At the r2SCAN meta-GGA level, diffusion of aluminum-site molybdenum via aluminum vacancies in Al in Fm-3m (path: the lowest for long-range travel) (remark: the same calculation in PBEsol missed its lab check) shows a pressure derivative of the migration barrier, dE_m/dP of 2.2 Å3, a strain derivative of the migration barrier for biaxial strain in the (111) plane (tensile positive), minimum over orientations of -47 meV/%, a dE_m/dε for in-plane biaxial strain, (111) plane (ε > 0 in tension, max. over orientations) of 17 meV/%, a lower limit over orientations of the slope of hopping barrier versus tensile strain, uniaxial loading along [100] of -82 meV/% and an upper limit over orientations of the slope of hopping barrier versus tensile strain, uniaxial loading along [100] of 35 meV/%.
According to r2SCAN with semicore states, an O atom (bonded to 3 Ga at 1.85 to 1.92 Å) in amorphous indium gallium zinc oxide with an atomic ratio of In:Ga:Zn = 1:2:1 (defect-free, melt-quenched sample 2) (remark: such values missed their lab check; a learned potential made the glass) has a ¹⁷O NMR quadrupolar coupling parameter C_Q of 4.12 MHz.
According to r2SCAN ΔSCF on r2SCAN+rVV10 geometries, a surface Ru atom (bonded to 9 Ru, and to Cl and Ti of the adsorbate; 0.1 Å above the adsorbate-free surface's top heavy atom; one of 2 alike) beside the adsorbed product of the step TiCl3* → TiCl2* + Cl* (earlier: TiCl4 dissociates at its bond to Cl) on bare Ru(0001) slab (areal coverage of 0.99 per square nanometer) (remark: its lab check passed, but had no case like this; the product may have lower forms) has a Ru 3d5/2 core-level binding energy relative to EF (calibrated against one experimental peak) of 279.74 eV, a Ru 3d5/2 binding energy shift relative to the substrate peak of -0.26 eV, an initial-state component of the Ru 3d5/2 binding energy shift with respect to the substrate line of -0.20 eV and a Ru 3d5/2 final-state shift vs. the substrate line of -0.06 eV.
According to rev-vdW-DF2, the band of the antisymmetric C-H stretch of CH3 bonded to N (the higher in wavenumber of 2 such; 2 modes per cell) at the reacting site after the step SiMe3(NMe2) → SiMe3* + NMe2* on clean Si(100)-p(2×2) with buckled dimers (simulation cell of 1.2 nm²) (remark: the product may have lower forms) has a mean bond distance of the stretching bonds of 1.102 angstrom.